Formula; Space group; Theory; Remark; Result; experimental value
β-Ga2Se3; -; r2SCAN meta-GGA; without LO-TO splitting; ω_max(Γ) 284 cm-1; -
Cs2NiVBr6; Fm-3m; r2SCAN+U+rVV10; -; "electron density-of-states effective mass 2.24 m₀; minimum energy separation to the next conduction band for states near the CBM 0.13 eV; effective electron mass mn* in the direction of lowest mass 1.81 m₀; heaviest principal electron mass 1.81 m₀; energy of the next band above the CBM at the same k-point, relative to the CBM 0.23 eV; hole density-of-states effective mass 8.47 m₀"; -
tantalum tungsten carbide (TaWC); P3m1, No. 156; PBEsol with the coupling to phonons; -; Sommerfeld coefficient 3.09 mJ/(mol K²); -
rock-salt GaN; Fm-3m, No. 225; r2SCAN+rVV10, averaged at 300 K; -; average effective mass of holes 0.62 m₀; GaN (P63mc): hole mass 0.6 m_e (300 K)
magnesium platinum silicide (Mg2PtSi); P63/mmc, No. 194; r2SCAN meta-GGA; -; "average 700–1350 nm optical absorption per particle volume for a small spherical nanoparticle in water 6.2 μm² per μm³; average 400–700 nm optical absorption per particle volume for a small spherical nanoparticle in water 13.8 μm² per μm³"; -
CsSrBrCl2; I4/mcm, No. 140; r2SCAN+rVV10; -; "highest Γ-point phonon frequency without LO–TO splitting 238 cm-1; ν (strongest Raman line) 89 cm-1; differential Raman cross-section per unit volume of the most intense peak above 50 cm⁻¹ 12.1 10⁻⁹ per cm and steradian; total Raman efficiency S_tot for shifts above 50 cm⁻¹ without LO lines 35.1 10⁻⁹ per cm and steradian; integrated intensity of the dominant Raman line normalised to the sum over all lines above 50 cm⁻¹ (LO lines excluded) 35 %"; -
lithium aluminum fluoride (LiAlF4); P3121, No. 152; r2SCAN+rVV10; -; "ρ_calc 2.22 g cm⁻³; energy above the convex hull of competing phases 147 meV atom⁻¹; cohesive energy (E_coh) 5.02 eV per atom"; -
SnB2O3F2; P31m, No. 157; DFT (PBE); -; "ion-clamped dielectric constant 3.30; frequency of the lowest-lying optic mode at the zone centre 113 cm-1; highest zone-centre vibrational frequency including the LO shift 1172 cm-1; summed width of the hyperbolic frequency windows 403 cm-1"; -
Hg3AsS4Cl; P63mc, No. 186; vdW-DF3-opt2; -; magnetic moment 0.00 μB/atom; -
breithauptite (NiSb); P63/mmc; DFT (PBEsol); -; electron-phonon resistivity at 300 K 8.6 μΩ cm; -
YCCl; P21/c, No. 14; r2SCAN+rVV10, from the Fermi surface; -; average plasma frequency 2.46 eV; -
zinc beryllium selenide (ZnBe4Se5); R3m, No. 160; HSE06 hybrid DFT; -; calculated direct gap Eg^dir 4.01 eV; -
intermetallic CaIrIn5; P4/mmm, No. 123; PBEsol with the coupling to phonons; -; Sommerfeld coefficient 7.51 mJ/(mol K²); -
BPO4; P-43n, No. 218; r2SCAN+rVV10; -; E_form -2.49 eV per atom; -
ScInO2; R-3m; r2SCAN+rVV10; -; atomic volume 14.2 Å³/atom; -
LaBiHI2; P-3m1, No. 164; r2SCAN meta-GGA; -; E_form -1.19 eV per atom; -
K2BaGe2Te2O12; P-3, No. 147; vdW-DF-cx; -; magnetic moment 0.00 μB/atom; -
GaONCl4; P1, No. 1; r2SCAN+D4; -; calculated bandgap energy 1.72 eV; -
SbIO6; R-3; r2SCAN meta-GGA; -; atomic volume 11.6 Å³/atom; -
intermetallic La5Ga3; I4/mcm, No. 140; r2SCAN meta-GGA; -; calculated bandgap energy 0.00 eV; -
K3Na(S2O3)2; P-3m1; HSE06 hybrid DFT; without LO-TO splitting; ω_max(Γ) 1160 cm-1; -
Cs2NaInCl6; Fm-3m; a fit to the RPA's screening (on r2SCAN's bands); -; inverse screening radius 1.27 Å⁻¹; -
Cu4Mg3Ta2O10; C2/m; r2SCAN meta-GGA; -; magnetic moment 0.00 μB/atom; -
Zn2VO3(IO4); Pc, No. 7; r2SCAN meta-GGA; -; calculated bandgap energy 3.06 eV; -